| crystal | system | theory | mean Bader charge of V [e] | mean Bader charge of Zr [e] | mean Bader charge of O [e] | mean Bader charge of N [e] |
|---|---|---|---|---|---|---|
| vanadium- and nitrogen-doped tetragonal ZrO2 (space group P42/nmc) with V on 6.25% of the cation sites and N on 3.12% of the anion sites | no applied stress, one SQS realization with cell contents Zr30V2O62N2 | r²SCAN+rVV10 | 2.23 | 2.69 | -1.33 | -1.35 |